r²SCAN+rVV10 gives monoclinic Hf2YRbO6 (space group P21/c) a volume of 14 Å³ per atom. r²SCAN+U+rVV10 predicts that the (100) surface of LiMoF7 (space group P213) has a semilocal ionisation energy of 10.18 eV and a semilocal electron affinity of 6.41 eV. r²SCAN predicts that tetragonal IrTi2 (space group I4/mmm) has a density of 10.46 g/cm³, an energy above competing phases of -38 meV/atom, a cohesive energy of 6.28 eV/atom and a states at Fermi level of 0.38 per eV per atom. r²SCAN gives orthorhombic PtRb2TeO5 (space group Cmcm) a shear modulus of 32 GPa and a Young's modulus of 84 GPa. r²SCAN+rVV10 predicts that tetragonal neodymium ditelluride (space group P4/nmm) (remark: 4f levels left out) has a calculated band gap of 0.0 eV. In the lab, NdTe2 (P4/nmm) shows a band gap of 0.48 eV. r²SCAN, against HSE06's band edges gives the H interstitial (H_i) in monoclinic VAcO4 (space group P21/c) a defect's donor level, below the conduction-band bottom of 1.44 eV, a defect's acceptor level, above the valence-band top of 4.85 eV, a defect's deepest level, from the nearer band edge of 1.44 eV and a formation energy of interstitial H⁺ at the valence-band top, from H2 gas of -2.34 eV. r²SCAN+rVV10 gives SrLa3Sb4 (space group Cmmm) a net magnetic moment of 0.0 μB per atom. r²SCAN predicts that the (111) surface of EuZn7V16O48 (space group C2/m) has a surface energy of 0.7 J/m². r²SCAN predicts that hexagonal Ir3Zr3SiP2 (space group P-62m) has a bulk modulus of 229 GPa. r²SCAN+D4 predicts that trigonal AuBiTe (space group P3m1) has a volume of 27 Å³ per atom. r²SCAN predicts that rhombohedral Ta2InBa4TlO12(0001) (space group R-3) (remark: may be polar) has a surface energy of 1.4 J/m². r²SCAN predicts that monoclinic W4Gd2O15(011) (space group P21/c) has a surface energy of 0.6 J/m². r²SCAN+rVV10 predicts that tetragonal Cu2TlSiSe4 (space group I-42m) has a volume of 23 Å³ per atom. HSE06 predicts that Li3Co3TaO7 (space group R3) has a volume of 9 Å³ per atom. HSEsol predicts that PdIn32Sn8S31 (space group R3) has a calculated band gap of 2.4 eV. PBEsol predicts that hexagonal Ga3Pd2La (space group P6/mmm) has a formation energy of -0.8 eV per atom. r²SCAN predicts that rhombohedral CoMn3Si4 (space group R3) has a shear modulus of 107 GPa and a Young's modulus of 269 GPa. HSE06 predicts that orthorhombic CdMg2Te3 (space group Cmc21) has a calculated least direct gap of 2.77 eV and a calculated band gap with spin-orbit coupling of 2.48 eV. r²SCAN gives Ca5Ir2ICl (space group Aea2) a net magnetic moment of 0.0 μB per atom. r²SCAN gives interstitial He in SrNb6O16 (space group Cm) a binding energy of one added He atom of -0.18 eV, a volume that one added He atom takes up of 1.1 Å³ and a change of the cell's net moment with one He atom added of 0.00 μB. r²SCAN gives orthorhombic Ti24Li11N36 (space group Cmm2) a density of 4.28 g/cm³, an energy above competing phases of 68 meV/atom, a cohesive energy of 5.81 eV/atom and a states at Fermi level of 0.15 per eV per atom. a calculation of effective masses (r²SCAN on HSE06's structure, without spin-orbit coupling) gives trigonal Be3MgS4 (space group P3m1) a density-of-states mass of the electrons of 2.10 mₑ, a density-of-states mass of the holes of 3.74 mₑ, a mean hole mass of 1.63 mₑ, an electrons' least distance to the next band, among the states near their edge of 0.42 eV, an electron mass in the lightest direction of 0.40 mₑ and an electron mass in the heaviest direction of 1.58 mₑ. r²SCAN gives cubic InNi4Y(100) (space group F-43m) an adsorption energy of whole NH3 in r2SCAN of -1.04 eV. r²SCAN+rVV10 predicts that orthorhombic bismuth selenide (space group Cmcm) has a mean surface energy of the equilibrium shape of 0.29 J/m², a share of the equilibrium shape on its main form of face of 52 %, a flatness of the equilibrium shape of 2.05, an elongation of the equilibrium shape of 1.58, a sphericity of the equilibrium shape of 0.75 and a formation energy of a 5 nm particle of -0.322 eV per atom.